Ti₂NbN₃ (titanium niobium nitride) (space group I4/mmm), (110)-oriented surface, t_film = 4.3 Å; PBEsol; density of states N(E) averaged over approximately E_F ± 0.2 eV 0.647 states/eV per atom
AgInOSe (space group I2₁2₁2₁); PBE (remark: doubtful); density of states N(E) averaged over approximately E_F ± 0.4 eV 0.067 states/eV per atom